| crystal | symmetry | system | functional | remark | result |
|---|---|---|---|---|---|
| monoclinic Ir2PtRuSi4 | Pm | - | PBEsol | - | density of states within about 0.2 eV of the Fermi energy 0.332 states/eV per atom |
| monoclinic WMoO6 | P21/m | (001)-plane biaxial strain: +2%, cell clamped out of plane | rVV10 | - | hole effective mass m_h* harmonically averaged over directions 1.841 m_0; mean in-plane stress σ_∥ (positive = tensile) 5.364 GPa |
| orthorhombic Co4Zr2Si5 | Ibam | - | PBE | - | largest single-site spin moment (m_max) 0.000 μB |
| tetragonal BaLiTeF | P4/nmm | - | PBEsol | without LO-TO splitting | maximum zone-center phonon frequency (no LO-TO splitting) 368 cm-1 |